Relaxed structures from a DFT study of a regular Al-O bond near the interface of Al2O3 on Si(001)

They can include metastable forms and reference structures, such as a clean host or a free molecule. Learned potentials proposed many of the starting structures, and made any amorphous part.

A reaction's end (Al54H6O94Si104), relaxed in r2SCAN:
258
Lattice="10.8885 0 0 0 10.8885 0 0.0498 0.3116 31.9149" pbc="T T T"
O 4.141 7.175 0.041
Si 0.275 5.427 0.507
Si 5.192 6.005 0.53
Si 6.099 10.452 0.502
Si 8.414 2.602 0.571
Si 2.648 3.306 0.574
Si 3.12 8.346 0.587
Si 7.85 8.817 0.601
Si 10.756 0.441 0.679
Si 1.5 7.046 1.748
Si 1.516 1.643 1.846
Si 9.684 4.181 1.835
Si 6.92 7.032 1.792
Si 6.933 1.37 1.851
Si 4.163 4.425 1.937
Si 4.377 9.726 1.945
Si 9.581 9.722 1.885
Si 2.943 0.254 3.144
Si 5.589 2.906 3.097
Si 8.331 5.647 3.095
Si 0.146 8.365 3.137
Si 8.305 0.181 3.327
Si 0.135 2.908 3.277
Si 2.792 5.733 3.27
Si 5.636 8.322 3.308
Si 4.257 1.602 4.54
Si 6.971 4.278 4.463
Si 9.677 7.003 4.507
Si 1.54 9.753 4.47
Si 9.691 1.547 4.622
Si 1.493 4.307 4.594
Si 4.225 7.013 4.614
Si 6.981 9.684 4.65
Si 0.205 0.186 5.898
Si 5.613 0.223 5.909
Si 2.894 2.944 5.906
Si 8.324 2.956 5.89
Si 5.625 5.621 5.877
Si 0.142 5.673 5.913
Si 8.368 8.338 5.943
Si 2.882 8.417 5.897
Si 4.278 4.285 7.249
Si 1.54 7.032 7.246
Si 1.552 1.558 7.26
Si 6.993 1.579 7.254
Si 9.692 4.298 7.261
Si 6.984 6.976 7.263
Si 4.258 9.747 7.259
Si 9.745 9.723 7.257
Si 2.921 0.209 8.617
Si 8.386 0.217 8.589
Si 0.183 2.929 8.601
Si 5.638 2.938 8.601
Si 8.357 5.646 8.626
Si 2.931 5.668 8.586
Si 0.21 8.387 8.614
Si 5.633 8.373 8.599
Si 4.298 1.568 9.943
Si 1.575 4.294 9.931
Si 9.736 7.03 9.942
Si 7.029 9.737 9.932
Si 9.73 1.567 9.986
Si 7.006 4.279 9.965
Si 4.29 7.008 9.976
Si 1.58 9.726 9.974
Si 0.239 0.206 11.321
Si 5.694 0.234 11.276
Si 2.944 2.926 11.278
Si 8.346 2.927 11.337
Si 0.229 5.682 11.266
Si 5.694 5.662 11.321
Si 2.928 8.36 11.339
Si 8.391 8.386 11.299
Si 4.343 4.252 12.616
Si 9.727 4.359 12.59
Si 4.35 9.753 12.595
Si 1.611 1.575 12.661
Si 7.006 1.556 12.727
Si 1.564 6.983 12.703
Si 7.071 7.025 12.685
Si 9.771 9.719 12.659
Si 0.195 3.007 13.885
Si 3.033 0.197 13.978
Si 8.441 0.196 14.017
Si 3.002 5.582 13.956
Si 5.703 8.429 13.965
Si 5.629 2.938 14.088
Si 8.46 5.687 14.061
Si 0.181 8.343 14.068
Si 4.339 7.019 15.231
Si 9.788 1.671 15.282
Si 1.622 4.212 15.286
Si 1.643 9.722 15.277
Si 7.077 4.315 15.371
Si 7.114 9.696 15.375
Si 4.274 1.549 15.498
Si 9.769 7.006 15.572
Si 0.655 0.619 16.347
Si 6.057 0.465 16.613
Si 2.291 2.342 16.585
Si 5.899 5.928 16.576
Si 2.817 8.164 16.572
Si 8.296 2.805 16.72
Si 0.641 5.824 16.656
Si 8.129 8.162 16.902
O 7.199 1.606 17.022
O 1.703 7.027 17.015
O 6.98 7.018 17.175
H 0.233 0.312 17.738
H 5.216 5.306 17.737
O 3.589 8.697 17.869
O 0.456 5.131 18.137
O 5.816 10.85 18.142
O 2.066 2.571 18.207
O 8.793 3.329 18.177
O 8.551 8.779 18.325
H 4.207 0.299 18.494
O 3.654 0.718 19.18
Al 0.853 3.606 19.187
Al 6.936 0.665 19.3
Al 1.774 0.819 19.431
O 1.361 10.023 19.377
O 8.682 0.51 19.511
Al 3.623 8.183 19.509
H 5.804 2.958 19.614
O 0.349 1.964 19.73
O 6.631 2.42 19.715
Al 8.064 3.635 19.747
O 5.296 7.426 19.732
O 7.747 5.403 19.827
Al 0.959 6.025 19.769
O 5.034 4.542 19.907
O 2.174 4.636 19.875
Al 8.545 9.495 19.92
O 2.095 7.435 20.015
O 10.529 7.185 20.141
Al 6.056 5.888 20.181
O 10.657 4.689 20.422
Al 0.721 8.752 20.388
O 6.861 10.092 20.423
Al 9.806 1.385 20.556
Al 9.027 6.389 20.723
Al 3.595 4.361 20.803
O 4.195 9.324 20.768
O 10.005 9.544 20.844
Al 3.959 11.039 20.84
Al 5.926 8.635 20.96
O 8.929 2.87 21.104
O 7.942 7.917 21.082
O 2.389 0.844 21.187
O 5.215 0.764 21.907
O 3.896 2.95 21.859
O 6.004 6.4 21.906
O 10.419 0.756 22.058
O 1.279 3.431 22.249
O 6.689 3.899 22.21
Al 10.456 4.329 22.172
O 3.265 5.476 22.21
O 1.188 9.131 22.194
O 8.911 5.448 22.262
Al 2.394 2.09 22.36
Al 5.606 2.493 22.467
Al 10.397 9.865 22.566
O 6.082 9.048 22.744
Al 8.183 3.081 22.929
Al 4.567 6.399 22.9
Al 8.032 8.294 22.893
Al 6.592 10.854 22.861
O 7.251 1.601 23.009
O 0.548 5.654 23.093
Al 2.01 4.724 23.205
Al 7.064 5.432 23.209
O 9.823 8.194 23.241
O 8.237 10.096 23.195
O 3.859 7.889 23.352
Al 2.302 8.699 23.441
O 9.93 3.025 23.47
Al 10.816 1.498 23.588
O 1.681 1.331 23.779
O 7.487 7.05 24.026
O 5.323 5.466 24.146
Al 10.768 6.97 24.072
O 5.152 2.678 24.198
Al 4.856 9.167 24.267
O 10.452 10.777 24.338
O 7.868 4.258 24.397
O 3.128 9.944 24.412
O 5.695 10.778 24.513
O 2.765 3.912 24.568
O 1.381 7.785 24.656
Al 4.533 4.15 24.907
Al 8.819 10.453 24.859
Al 2.083 0.338 25.276
Al 5.016 1.309 25.26
O 10.127 6.083 25.434
Al 8.721 5.035 25.691
Al 7.2 7.642 25.712
O 5.497 8.252 25.68
O 8.339 9.018 25.706
O 3.369 1.46 25.773
O 8.349 0.622 26.188
Al 2.144 2.951 26.165
O 0.914 1.575 26.262
Al 1.818 8.238 26.353
O 7.586 6.084 26.539
O 1.455 9.98 26.455
O 4.398 4.387 26.649
O 1.667 4.802 26.609
O 5.766 1.978 26.716
O 3.293 7.307 26.909
O 9.739 4.237 26.957
Al 0.154 5.634 27.028
O 0.579 7.404 27.246
Al 7.277 1.387 27.312
Al 3.147 5.556 27.268
Al 8.128 9.753 27.392
Al 5.012 8.077 27.476
Al 0.388 11.128 27.517
O 7.096 8.303 27.679
O 2.832 2.865 27.827
Al 4.651 2.859 27.836
O 9.895 9.815 27.828
Al 9.558 3.027 28.18
O 7.843 2.692 28.3
Al 7.48 6.639 28.258
O 6.989 10.871 28.3
O 5.546 6.576 28.387
O 4.563 9.439 28.402
O 10.363 1.51 28.526
Al 10.503 8.24 28.483
O 9.245 7.043 28.696
O 1.702 11.055 28.847
O 0.409 5.341 28.859
O 4.385 1.347 28.976
Al 2.643 1.618 29.032
O 5.501 3.808 29.081
O 3.16 5.288 29.1
Al 5.374 10.732 29.176
O 7.874 5.257 29.36
Al 4.898 5.425 29.517
Al 7.172 3.691 29.641
Al 1.669 4.514 29.745
Al 9.669 5.535 29.712
O 9.858 3.601 29.838
O 0.532 8.608 29.849
O 1.544 2.714 30.006
Al 10.752 2.043 30.22
Al 1.392 9.984 30.249
O 5.759 10.868 30.868
O 0.409 0.409 31.045
O 5.586 5.556 31.076
H 8.316 8.781 31.125
O 7.506 3.201 31.242
O 10.231 6.156 31.241
O 2.673 9.649 31.34
H 3.535 3.074 31.387
O 1.613 4.747 31.645
O 9.78 1.951 31.904

A reaction's end (Al54H6O94Si104), relaxed in r2SCAN:
258
Lattice="10.8885 0 0 0 10.8885 0 0.0498 0.3116 31.9149" pbc="T T T"
O 4.103 7.135 0.058
Si 0.314 5.347 0.499
Si 5.165 5.966 0.526
Si 6.073 10.446 0.488
Si 8.405 2.596 0.562
Si 2.626 3.249 0.616
Si 3.087 8.308 0.607
Si 7.808 8.783 0.607
Si 10.745 0.43 0.668
Si 6.924 1.347 1.845
Si 9.658 4.174 1.84
Si 1.468 7.002 1.764
Si 6.882 6.996 1.808
Si 1.499 1.589 1.884
Si 4.162 4.368 1.947
Si 4.355 9.695 1.946
Si 9.561 9.695 1.867
Si 5.575 2.863 3.119
Si 8.29 5.604 3.117
Si 0.113 8.326 3.143
Si 2.909 0.192 3.175
Si 8.284 0.143 3.324
Si 0.093 2.869 3.285
Si 2.779 5.688 3.273
Si 5.6 8.286 3.321
Si 6.942 4.228 4.498
Si 9.643 6.962 4.521
Si 1.503 9.694 4.502
Si 9.657 1.504 4.643
Si 4.23 1.551 4.556
Si 1.467 4.261 4.6
Si 4.192 6.967 4.635
Si 6.957 9.644 4.657
Si 0.163 0.132 5.925
Si 5.58 0.166 5.929
Si 2.857 2.888 5.923
Si 8.283 2.896 5.93
Si 0.108 5.619 5.926
Si 5.583 5.569 5.907
Si 2.838 8.352 5.932
Si 8.329 8.289 5.962
Si 1.514 1.501 7.286
Si 6.944 1.515 7.297
Si 4.231 4.226 7.281
Si 9.659 4.244 7.288
Si 6.947 6.923 7.288
Si 1.495 6.965 7.285
Si 4.226 9.686 7.282
Si 9.701 9.663 7.291
Si 2.885 0.145 8.64
Si 8.332 0.142 8.634
Si 0.138 2.865 8.634
Si 5.581 2.874 8.646
Si 2.874 5.589 8.631
Si 5.585 8.303 8.634
Si 8.316 5.588 8.655
Si 0.158 8.317 8.655
Si 4.227 1.509 9.997
Si 9.681 1.498 10.018
Si 1.511 4.221 9.99
Si 6.967 4.215 9.995
Si 4.245 6.925 10.01
Si 9.683 6.96 10.001
Si 1.548 9.655 9.995
Si 6.973 9.656 9.986
Si 0.204 0.132 11.335
Si 5.633 0.169 11.315
Si 0.156 5.595 11.339
Si 2.853 2.844 11.36
Si 8.302 2.864 11.376
Si 5.643 5.573 11.364
Si 2.874 8.27 11.367
Si 8.325 8.296 11.373
Si 4.285 9.671 12.614
Si 4.287 4.163 12.667
Si 9.665 4.265 12.692
Si 9.748 9.654 12.673
Si 1.496 1.494 12.758
Si 6.956 1.496 12.756
Si 1.512 6.896 12.75
Si 7.01 6.903 12.766
Si 8.451 0.179 14.008
Si 2.952 5.493 14.011
Si 5.652 8.369 13.985
Si 2.937 10.965 14.005
Si 5.551 2.827 14.146
Si 0.074 2.909 14.062
Si 0.104 8.246 14.098
Si 8.364 5.532 14.193
Si 4.272 6.98 15.258
Si 1.524 9.645 15.327
Si 7.168 9.644 15.285
Si 1.606 4.103 15.383
Si 4.203 1.39 15.516
Si 9.589 1.619 15.517
Si 6.922 4.164 15.541
Si 9.704 6.914 15.621
Si 0.544 0.55 16.421
Si 5.931 0.187 16.587
Si 5.818 5.922 16.636
Si 2.71 8.082 16.595
Si 2.281 2.183 16.674
Si 0.587 5.734 16.684
Si 8.094 8.15 16.924
Si 7.95 2.629 17.081
O 1.638 6.94 17.121
O 6.933 7.008 17.194
O 6.876 1.307 17.51
H 4.796 9.464 17.745
O 5.656 9.963 17.738
H 0.185 0.207 17.824
H 5.092 5.393 17.811
O 3.5 8.644 17.889
O 0.385 5.016 18.143
O 8.539 8.826 18.313
O 2.241 2.268 18.355
O 8.267 3.252 18.522
H 4.562 1.835 19.175
O 4.825 0.913 19.286
Al 0.89 3.645 19.279
Al 1.537 0.85 19.409
Al 6.767 0.869 19.449
O 1.467 10.022 19.352
O 8.595 0.604 19.605
O 0.207 2.042 19.638
Al 3.596 8.238 19.571
O 2.306 4.669 19.713
Al 1.001 6.059 19.74
O 5.292 7.569 19.706
O 5.175 4.699 19.898
O 7.777 5.55 19.893
Al 8.512 9.637 19.884
Al 6.109 6.087 20.14
O 10.554 7.233 20.063
O 2.107 7.456 20.072
Al 7.652 3.73 20.205
O 6.763 10.137 20.305
O 6.575 2.321 20.428
Al 0.729 8.783 20.373
O 10.856 4.747 20.477
Al 9.688 1.563 20.582
Al 3.707 4.441 20.704
Al 9.033 6.55 20.719
Al 4.156 0.235 20.792
O 4.161 9.4 20.791
O 10.034 9.611 20.782
O 2.567 0.994 20.876
Al 5.93 8.714 20.992
O 7.965 8.061 21.08
O 9.043 3.097 21.26
O 4.004 3.008 21.71
O 6.036 6.564 21.881
O 10.496 0.863 21.978
O 5.162 0.739 22.124
O 6.864 4.044 22.143
O 3.314 5.514 22.14
Al 2.547 2.107 22.229
Al 5.775 2.517 22.156
O 1.347 3.388 22.194
Al 10.44 4.375 22.152
O 1.244 9.24 22.151
O 9.002 5.634 22.271
Al 10.444 9.965 22.508
O 6.14 9.141 22.769
Al 4.594 6.458 22.861
Al 8.092 8.396 22.887
O 7.341 1.665 23.018
Al 6.628 10.938 22.971
Al 8.264 3.134 23.055
Al 2.056 4.725 23.11
O 0.606 5.663 23.08
Al 7.15 5.554 23.174
O 9.892 8.281 23.195
O 8.306 10.188 23.187
O 3.909 7.951 23.338
Al 2.364 8.796 23.402
Al 0.081 1.589 23.509
O 10.031 3.091 23.562
O 1.85 1.306 23.65
O 5.235 2.734 24.026
Al 10.824 7.021 24.008
O 7.562 7.141 24.013
O 5.385 5.528 24.087
Al 4.93 9.221 24.28
O 10.553 10.872 24.264
O 7.918 4.352 24.385
O 3.22 9.996 24.429
O 2.819 3.957 24.49
O 1.426 7.868 24.597
O 5.797 10.821 24.615
Al 4.602 4.166 24.773
Al 8.939 10.536 24.837
Al 2.194 0.431 25.242
Al 5.108 1.429 25.166
O 10.196 6.165 25.407
Al 8.803 5.097 25.67
Al 7.306 7.711 25.701
O 5.606 8.302 25.673
O 8.431 9.099 25.68
O 3.471 1.599 25.786
Al 2.24 3.059 26.108
O 8.475 0.697 26.174
O 1.03 1.658 26.193
Al 1.896 8.321 26.283
O 1.529 10.064 26.404
O 4.413 4.366 26.54
O 7.661 6.137 26.506
O 5.864 2.081 26.632
O 1.772 4.884 26.562
O 3.397 7.408 26.803
O 9.816 4.259 26.887
Al 0.221 5.701 26.979
Al 3.286 5.675 27.136
O 0.713 7.453 27.223
Al 7.344 1.445 27.251
Al 5.109 8.135 27.443
Al 8.223 9.816 27.369
Al 0.464 0.279 27.478
O 7.23 8.349 27.683
Al 4.713 2.907 27.761
O 9.987 9.846 27.797
O 2.785 2.998 27.918
Al 9.622 3.055 28.122
Al 7.589 6.665 28.229
O 7.053 10.931 28.248
O 7.908 2.734 28.256
O 5.63 6.616 28.318
Al 10.588 8.258 28.443
O 4.647 9.474 28.385
O 10.459 1.553 28.472
O 9.394 6.985 28.591
O 4.434 1.382 28.844
O 0.494 5.239 28.752
O 1.761 11.035 28.833
O 3.266 5.364 28.946
Al 2.701 1.585 29.033
O 5.566 3.85 29.011
Al 5.452 10.778 29.137
Al 1.877 4.26 29.162
O 7.944 5.297 29.35
Al 4.972 5.473 29.457
Al 7.24 3.724 29.609
Al 9.788 5.501 29.679
O 9.877 3.595 29.799
O 0.535 8.619 29.854
O 1.597 2.679 30.002
Al 10.782 2.068 30.213
Al 1.4 9.987 30.259
O 5.753 10.929 30.845
O 0.415 0.421 31.026
O 5.589 5.575 31.045
H 8.271 8.731 31.133
O 7.52 3.202 31.213
O 10.312 6.117 31.208
O 2.663 9.63 31.361
H 3.524 2.97 31.455
O 1.602 4.651 31.816
O 9.785 1.956 31.89

A reaction's end (Al54H6O94Si104), relaxed in HSE06:
258
Lattice="10.8885 0 0 0 10.8885 0 0.0498 0.3116 31.9149" pbc="T T T"
O 1.413 4.218 0.099
O 4.001 7.088 0.136
Si 5.081 5.922 0.54
Si 5.987 10.423 0.512
Si 8.359 2.579 0.552
Si 0.213 5.285 0.55
Si 10.682 0.457 0.681
Si 2.532 3.173 0.737
Si 3.012 8.248 0.739
Si 7.714 8.761 0.673
Si 6.85 1.338 1.845
Si 1.357 6.953 1.829
Si 9.533 4.166 1.893
Si 6.772 6.973 1.861
Si 9.479 9.706 1.892
Si 1.4 1.545 1.997
Si 4.088 4.338 1.993
Si 4.287 9.676 2.014
Si 5.496 2.835 3.16
Si 8.173 5.589 3.179
Si 0.009 8.315 3.185
Si 2.818 0.148 3.253
Si 10.863 2.858 3.343
Si 2.688 5.655 3.324
Si 8.186 0.139 3.354
Si 5.515 8.269 3.389
Si 4.133 1.537 4.608
Si 6.829 4.213 4.558
Si 9.53 6.959 4.571
Si 1.393 9.668 4.566
Si 9.535 1.502 4.699
Si 1.358 4.247 4.654
Si 4.079 6.958 4.687
Si 6.859 9.645 4.713
Si 0.045 0.124 5.971
Si 5.466 0.158 5.996
Si 2.744 2.874 5.973
Si 8.164 2.89 5.993
Si 5.465 5.559 5.958
Si 10.884 5.615 5.98
Si 2.721 8.334 5.994
Si 8.22 8.284 6.021
Si 1.386 1.498 7.336
Si 4.104 4.226 7.33
Si 9.534 4.246 7.346
Si 6.82 6.921 7.34
Si 4.088 9.683 7.349
Si 9.581 9.668 7.348
Si 6.822 1.519 7.364
Si 1.371 6.964 7.35
Si 2.728 0.139 8.711
Si 8.21 0.144 8.694
Si 5.446 2.882 8.702
Si 10.895 2.859 8.688
Si 2.75 5.589 8.686
Si 8.181 5.589 8.717
Si 0.029 8.325 8.716
Si 5.458 8.303 8.689
Si 4.09 1.509 10.039
Si 1.375 4.225 10.032
Si 6.841 9.665 10.04
Si 9.544 1.504 10.09
Si 6.817 4.227 10.066
Si 4.109 6.937 10.069
Si 9.54 6.981 10.053
Si 1.37 9.675 10.095
Si 5.492 0.174 11.36
Si 2.714 2.843 11.389
Si 8.14 2.853 11.435
Si 5.509 5.607 11.443
Si 10.904 5.608 11.366
Si 2.734 8.289 11.418
Si 8.186 8.318 11.439
Si 10.893 0.137 11.475
Si 4.134 4.169 12.692
Si 9.498 4.292 12.697
Si 4.155 9.683 12.668
Si 1.373 1.516 12.815
Si 6.793 1.48 12.834
Si 1.354 6.927 12.775
Si 9.497 9.679 12.85
Si 6.877 6.964 12.854
Si 10.793 2.939 14.042
Si 2.796 5.516 13.999
Si 5.504 8.422 14.097
Si 2.828 10.982 14.061
Si 5.411 2.853 14.173
Si 8.246 5.572 14.23
Si 10.85 8.263 14.159
Si 8.116 0.144 14.262
Si 1.386 4.202 15.335
Si 4.126 6.969 15.252
Si 1.416 9.65 15.358
Si 9.448 1.66 15.508
Si 6.8 4.19 15.534
Si 4.069 1.452 15.571
Si 9.572 6.942 15.689
Si 6.749 9.68 15.709
Si 0.392 0.565 16.377
Si 2.054 2.249 16.47
Si 5.678 5.919 16.635
Si 2.659 8.127 16.622
Si 0.491 5.808 16.765
Si 7.956 8.109 17.035
Si 5.596 0.413 17.107
Si 7.923 2.734 17.053
O 1.558 7.007 17.151
O 6.833 6.911 17.291
O 6.944 1.389 17.514
H 0.108 0.317 17.818
H 4.864 5.396 17.755
O 3.597 8.695 17.791
O 2.065 2.342 18.149
O 0.403 5.047 18.205
H 3.507 2.762 18.445
H 4.924 3.506 18.357
O 8.493 8.775 18.395
O 8.227 3.375 18.475
O 5.242 0.287 18.74
O 4.352 2.963 18.906
Al 1.564 0.852 19.3
Al 0.988 3.662 19.266
O 1.49 10.038 19.265
Al 7.035 0.881 19.438
Al 3.764 8.281 19.457
O 8.793 0.606 19.6
O 2.478 4.665 19.598
O 5.469 7.655 19.631
O 0.321 2.068 19.699
Al 1.209 6.062 19.781
O 5.607 4.763 19.882
O 8.015 5.647 19.886
O 2.285 7.493 19.999
Al 8.661 9.625 19.955
Al 6.381 6.251 20.08
O 10.747 7.227 20.112
Al 7.584 3.822 20.171
Al 4.444 0.238 20.416
O 6.609 2.284 20.357
Al 4.01 4.265 20.396
Al 0.884 8.793 20.361
O 6.942 10.176 20.383
O 2.889 1.083 20.474
Al 9.808 1.611 20.65
O 0.253 4.714 20.579
O 4.282 9.43 20.702
Al 9.206 6.627 20.751
O 10.196 9.639 20.808
Al 6.009 8.755 21.007
O 8.137 8.103 21.096
O 9.066 3.146 21.169
O 4.157 3.029 21.671
O 6.17 6.656 21.818
O 5.236 0.728 21.934
O 3.478 5.46 21.913
O 10.615 0.931 22.047
Al 2.819 1.915 22.05
Al 5.872 2.494 22.103
O 6.951 4.064 22.083
O 1.403 9.215 22.113
Al 10.486 4.431 22.176
O 1.53 3.123 22.349
O 9.145 5.699 22.286
Al 10.664 10.034 22.523
Al 4.675 6.438 22.706
O 6.227 9.143 22.759
O 7.392 1.667 22.925
Al 2.254 4.64 22.904
Al 8.243 8.433 22.896
Al 6.691 10.929 22.915
Al 8.346 3.129 22.971
O 0.794 5.604 23.04
Al 7.242 5.583 23.126
O 4.006 7.938 23.247
O 10.033 8.3 23.182
O 2.179 0.897 23.314
O 8.372 10.205 23.258
Al 2.456 8.747 23.4
Al 0.442 1.802 23.51
O 10.091 3.165 23.452
Al 0.051 6.971 23.931
O 5.333 2.729 23.986
O 5.503 5.571 23.974
O 7.686 7.154 23.978
O 10.766 10.823 24.247
O 7.977 4.35 24.323
Al 5.002 9.165 24.271
O 3.014 4.137 24.407
O 5.756 10.821 24.506
O 1.49 7.834 24.571
Al 4.774 4.206 24.695
O 3.224 9.752 24.696
Al 9.152 10.48 24.841
Al 2.169 0.437 25.068
Al 5.107 1.416 25.095
O 1.071 2.052 25.286
O 10.299 6.138 25.346
Al 8.9 5.071 25.594
O 3.471 1.566 25.667
Al 7.422 7.689 25.66
O 5.73 8.291 25.652
O 8.583 9.046 25.706
Al 2.359 3.146 25.824
O 8.564 0.594 26.198
Al 2.02 8.434 26.191
O 1.473 10.221 26.435
O 4.523 4.343 26.472
O 7.76 6.109 26.451
O 5.892 2.004 26.578
O 1.88 4.883 26.593
O 9.893 4.229 26.815
O 3.491 7.437 26.756
Al 0.306 5.742 26.911
Al 3.434 5.704 27.052
Al 7.374 1.366 27.193
O 0.819 7.518 27.177
Al 5.212 8.117 27.42
Al 8.255 9.764 27.361
O 2.789 2.873 27.708
Al 4.756 2.87 27.684
O 7.275 8.296 27.674
Al 0.442 10.866 27.74
O 9.967 9.732 27.947
Al 9.694 2.985 27.995
O 7.985 2.651 28.177
Al 7.644 6.598 28.173
O 7.081 10.888 28.238
O 10.644 1.529 28.326
O 5.683 6.55 28.264
O 4.714 9.427 28.387
O 9.456 6.903 28.548
Al 10.665 8.14 28.475
O 0.53 5.235 28.677
O 4.462 1.359 28.795
Al 1.931 4.201 28.779
O 3.35 5.275 28.825
Al 2.734 1.553 28.946
O 1.82 10.958 28.942
O 5.633 3.787 28.955
Al 5.478 10.753 29.134
O 7.986 5.231 29.293
Al 5.025 5.406 29.414
Al 7.315 3.644 29.53
Al 9.838 5.418 29.619
O 9.921 3.516 29.683
O 1.673 2.724 29.852
O 0.58 8.61 29.872
Al 10.889 2.093 30.163
Al 1.41 9.962 30.382
O 5.706 10.902 30.858
O 0.411 0.462 31.039
O 5.51 5.574 31.041
O 7.54 3.172 31.157
O 10.299 6.006 31.179
H 8.185 8.688 31.209
O 2.593 9.617 31.538
H 3.373 2.839 31.57
O 9.78 1.997 31.895
